Task: estimate the DFT-r2SCAN result for a neutral vacant Te site in cubic LiCu₃TiTe₄ (No. 215) (36-atom cell, chemical potentials of the pure elements).
Answer: energy of formation 3.8 eV

Task: estimate the SevenNet-0+D3(BJ) (machine-learned potential) result for a neutral Al-on-In antisite in Sc2InAlN4 (Cmmm) (48-atom cell, from the pure elements).
Answer: energy of formation -2.1 eV

Q: What does DFT-r2SCAN give for a neutral vacant Ru site (site 1 of 4) in tetragonal Ru₄IrNiAl₄ (No. 99) (40-atom cell, chemical potentials of the pure elements) (remark: doubtful)?
A: The energy of formation is 1.6 eV.

Task: estimate the SOGGA result for a neutral Ca-on-Zn antisite defect (8-fold site) in trigonal Ca₂Au₃Zn₆ (No. 157) (33-atom cell, chemical potentials of the pure elements) (remark: doubtful: it includes the strain energy of another functional's geometry).
Answer: energy of formation 0.5 eV

Task: estimate the PET-OMat-S (machine-learned potential) result for a neutral vacant Au site (10-fold site) in tetragonal Au₅AgSb (No. 123) (28-atom cell, chemical potentials of the pure elements).
Answer: energy of formation 0.3 eV

Q: What does BEEF-vdW give for a neutral vacant Rh site (site 2 of 2) in tetragonal TaRu₂RhAl₂ (No. 99) (48-atom cell, chemical potentials of the pure elements) (remark: doubtful: it includes the strain energy of another functional's geometry)?
A: The energy of formation is 2.9 eV.

Task: estimate the DFT-HSE06 result for a neutral Ni-on-Ge antisite defect (site 2 of 3) in tetragonal Ca₂Ni₃GaGe₄ (No. 115) (30-atom cell, chemical potentials of the pure elements) (remark: doubtful: it includes the strain energy of another functional's geometry).
Answer: energy of formation 1.0 eV

Q: What does r²SCAN+rVV10 give for neutral H at an interstitial site in hexagonal HfWRuC (No. 187) (32-atom cell, chemical potentials of the pure elements) (remark: doubtful: it includes the strain energy of another functional's geometry)?
A: The energy of formation is -0.5 eV.